DFT results

r2SCAN+rVV10 gives In2Al2PAs3 (#160) a theoretical widest gap near the Fermi level of 1.319 eV and a theoretical gap between filled and empty levels of 1.319 eV.

DFT (LDA) predicts that the neutral oxygen vacancy (next to 1 Hf and 2 Sn) in HfSnO4 (#65) (24-atom simulation cell, +1.6% equibiaxial strain parallel to (100), a {110} plane of the underlying tetragonal lattice) has a theoretical widest gap near the Fermi level of 0.532 eV and a theoretical gap between filled and empty levels of 0.532 eV.

optB88-vdW predicts that a neutral Se vacancy in Mg2Zn2S3Se (P3m1) (32-atom cell) has a theoretical widest gap near the Fermi level of 1.588 eV and a theoretical gap between filled and empty levels of 1.588 eV.

PBE0@PBE predicts that a carbon atom occupying a nitrogen lattice site in willemite-II Si3N4 (#220) (1 in every 16 substituted) (remark: doubtful) has a theoretical widest gap near the Fermi level of 2.974 eV. In experiments on undoped Si3N4 (amorphous), the band gap is 5.0 eV (approximate value).

DFT (PBE) predicts that InGa2N3 (#146) has a theoretical widest gap near the Fermi level of 0.693 eV and a theoretical gap between filled and empty levels of 0.693 eV.

DFT (PBEsol) predicts that a lead atom occupying a lithium lattice site (3-fold site) in Li2CdZnF6 (#146) (1 in every 8 substituted) has a theoretical widest gap near the Fermi level of 3.354 eV and a theoretical gap between filled and empty levels of 0.000 eV.

DFT (r2SCAN) gives KS (#189) a theoretical widest gap near the Fermi level of 1.713 eV and a theoretical gap between filled and empty levels of 1.713 eV.

PBE0 predicts that an antimony atom occupying a titanium lattice site in HfTiO4 (#31) (1 in every 4 substituted) has a theoretical widest gap near the Fermi level of 2.401 eV, a theoretical gap between filled and empty levels of 2.371 eV, a net spin moment of the cell of 1 μB and a largest spin moment on one atom of 0.259 μB. In the lab, HfTiO4 (orthorhombic, Pbcn) shows an optical gap of 3.42 eV (film, annealed, indirect allowed transition, XPS Hf:Ti 0.38:0.62, optical absorption).